Computed values

Task: estimate the HSE06 ΔSCF on r2SCAN+rVV10 geometries result for a Cl atom (in Cl4Si2; bonded to Si; one of 4 alike) of reacted Si2Cl6 (split into Cl4Si2 (on O) and 2 × Cl (on Hf)) on hydroxylated monoclinic HfO2(-111), with 2.3 terminal OH, 2.3 bridging OH and 2.3 H2O per nm² (coverage 0.76 per nm²) (remark: its lab check passed, but had no case like this; other products may be lower).
Answer: Cl 2p3/2 core ionization energy (relative to the vacuum level of the surface with no adsorbate, calibrated using one experimental peak) 204.51 eV